Simulation summary

DFT (r2SCAN) gives Ni2Al3 (P-3m1) a ⟨q_Bader⟩ (Ni) of -2.75 e and a ⟨q_Bader⟩ (Al) of 1.83 e.